Simulation summary

## In monovacancy near the interface of Al2O3-capped, As-terminated In0.5Ga0.5As(001), d = 5.4 Å from interface 2 into In0.5Ga0.5As, bottom As-terminated (001) face of In0.5Ga0.5As facing Al2O3, 4-fold As coordination
r2SCAN meta-GGA results
remark: one site in one model; one charge is only metastable; the defect moves or rebonds away from this site; the same calculation in HSE06 missed its lab check
+3/+2 CTL relative to the In0.5Ga0.5As VBM: -0.21 eV
+3/+1 CTL relative to the In0.5Ga0.5As VBM: -0.23 eV
+2/+1 CTL relative to the In0.5Ga0.5As VBM: -0.25 eV